Calculated properties

| compound | symmetry | case | functional | remark | result |
|---|---|---|---|---|---|
| ordered Cd0.2Zn0.8Se0.6Te0.4 | Imm2 | - | r²SCAN | - | reciprocal of the direction-averaged inverse hole effective mass 0.270 m_0 |
| ordered Mg0.4Zn0.4Cd0.2O | Imm2 | - | r2SCAN+D4 | doubtful | reciprocal of the direction-averaged inverse hole effective mass 0.818 m_0 |
| Y2O3 | C2/m | - | MS-PBEl | - | reciprocal of the direction-averaged inverse hole effective mass 0.921 m_0 |
| Cd4AtCl7 | P1 | - | HISS+SOC | - | reciprocal of the direction-averaged inverse hole effective mass 2.034 m_0 |
| LaYSc2O6 | Pmn21 | - | r2SCAN+D3(BJ)-ATM | doubtful | reciprocal of the direction-averaged inverse hole effective mass 1.084 m_0 |
| Nb4Sr4BaO15 | P3m1 | - | r²SCAN | - | reciprocal of the direction-averaged inverse hole effective mass 1.488 m_0 |
| CaPb4TeSe4 | I4/m | - | r²SCAN | doubtful | reciprocal of the direction-averaged inverse hole effective mass 0.263 m_0 |
| SiCN2 | Pmn21 | - | r²SCAN | - | reciprocal of the direction-averaged inverse hole effective mass 0.586 m_0; formation energy referenced to the Pnnm phases of CN and SiN 246.9 meV per atom |
| RbSr2BiO5 | Immm | - | r²SCAN | doubtful | reciprocal of the direction-averaged inverse hole effective mass 2.656 m_0 |
| Ca2AlGaO5 | P1 | - | N12 | doubtful | reciprocal of the direction-averaged inverse hole effective mass 1.377 m_0 |
| AgSCO3F3 | R-3 | isolated sheet, layer number N = 1 | PBEsol+D3(BJ) | - | reciprocal of the direction-averaged inverse hole effective mass 1.609 m_0 |
| ZrF4 | Ccce | sheet, 2 layers | AM05 | doubtful | reciprocal of the direction-averaged inverse hole effective mass 4.499 m_0 |
| K2MgGeSe4 | I-42m | - | r²SCAN | doubtful | reciprocal of the direction-averaged inverse hole effective mass 1.262 m_0 |
| CuScOS | R-3m | - | GGA-PBEsol | - | reciprocal of the direction-averaged inverse hole effective mass 0.739 m_0; G_Hill 58.24 GPa; aggregate Young's modulus Y (VRH) 153.0 GPa; elastic modulus C11 203.5 GPa; elastic modulus C12 112.6 GPa |
| CdBr2 | R-3m | sheet, 2 layers | LDA | - | reciprocal of the direction-averaged inverse hole effective mass 0.784 m_0 |
| ordered GeSe0.25Te0.75 | P2/c | - | GGA-PBEsol | doubtful: the gap is so narrow that the bands may be inverted | reciprocal of the direction-averaged inverse hole effective mass 0.025 m_0 |
| Ga2B3P5 | Cm | - | GGA-PBEsol | - | reciprocal of the direction-averaged inverse hole effective mass 0.280 m_0; median photon energy hν for optical transitions 4.952 eV |
| ScPS4 | P-1 | - | r2SCAN+D3(BJ) | - | reciprocal of the direction-averaged inverse hole effective mass 1.233 m_0 |
| ordered Cd0.25Zn0.75S0.5Te0.5 | P3m1 | - | r²SCAN | - | reciprocal of the direction-averaged inverse hole effective mass 0.293 m_0 |
| BrI | Cmcm | - | r2SCAN+D3(BJ) | - | reciprocal of the direction-averaged inverse hole effective mass 1.328 m_0; G_Hill 4.94 GPa; aggregate Young's modulus Y (VRH) 12.73 GPa; isotropic Poisson ratio (VRH) 0.288 |
| Ag3AsS4 (silver tetrathioarsenate) | Pmn2_1 | - | GGA-PBEsol | doubtful: the gap is so narrow that the bands may be inverted | reciprocal of the direction-averaged inverse hole effective mass 0.196 m_0 |
| Ga3TeSeS | Cm | - | MS1 | - | reciprocal of the direction-averaged inverse hole effective mass 0.467 m_0 |
| ZrTiHfS3Se3 | R3 | - | TASK | - | reciprocal of the direction-averaged inverse hole effective mass 0.307 m_0 |
| Mg2Pb2SnSe2Te3 | Imm2 | - | r²SCAN | - | reciprocal of the direction-averaged inverse hole effective mass 0.243 m_0 |
| AlIn4GaP4As2 | Cm | - | MVS | - | reciprocal of the direction-averaged inverse hole effective mass 0.263 m_0 |
| TlCs2H3F6 | C2/m | - | rev-vdW-DF2 | doubtful | reciprocal of the direction-averaged inverse hole effective mass 4.343 m_0 |
| PtSnTe2S2 | P-1 | - | r2SCAN+rVV10 | - | reciprocal of the direction-averaged inverse hole effective mass 0.325 m_0; median photon energy hν for optical transitions 2.481 eV; formation energy referenced to the C2/m phases of SnPtTe4 and SnPtS4 45.99 meV per atom |
| Zn2CdHgTe3Se | Cm | - | GGA-PBEsol | - | reciprocal of the direction-averaged inverse hole effective mass 0.088 m_0; formation energy referenced to the I-42m phases of Zn2CdHgSe4 and Zn2CdHgTe4 7.492 meV per atom |
| SrAg2GeS4 | I222 | - | GGA-PBEsol | doubtful: the gap is so narrow that the bands may be inverted | reciprocal of the direction-averaged inverse hole effective mass 0.373 m_0 |
| MgCa5TeS5 | Cm | - | HSE06 | - | reciprocal of the direction-averaged inverse hole effective mass 0.513 m_0 |
| TiP2O6F2 | P-3m1 | isolated sheet, layer number N = 1 | r²SCAN | - | reciprocal of the direction-averaged inverse hole effective mass 1.283 m_0 |
| MgCa4TeS4 | Immm | - | GGA-PBEsol | - | reciprocal of the direction-averaged inverse hole effective mass 0.455 m_0; G_Hill 36.58 GPa; aggregate Young's modulus Y (VRH) 90.52 GPa; largest normal-mode wavenumber at the simulation cell's Brillouin-zone center 298.1 1/cm; isotropic Poisson ratio (VRH) 0.237; polycrystalline longitudinal sound velocity 5.790 km s⁻¹ |